At the r2SCAN+rVV10 level, C9H6N2O2S (P-1) shows a me* at 12° from [1−11] of 1.6 m₀, a conduction-band effective mass 19° off the ac-plane normal of 3.2 m₀ and an effective electron mass at 22° to the a direction of 40 m₀.
At the r2SCAN+rVV10 level, monoclinic Cs2SiSe2S (C2/m) shows a me* at 13° from [101] of 0.81 m₀, an effective mass of electrons along the crystallographic b axis of 2.7 m₀ and a me* at 9° from [10−1] of 2.9 m₀.